MACE-MPA-0 (machine-learned potential) run on YPtSn2 (space group P4/mmm) finished: incompressibility = 87 GPa
PBEsol run on TiZrGe (space group Cmcm), (001)-plane biaxial strain: +2.4%, cell clamped out of plane finished: total DOS at the Fermi energy = 1.276 states/eV per atom, E_strain = 18.94 meV per atom, average in-plane normal stress (+ tensile, − compressive) = 6.850 GPa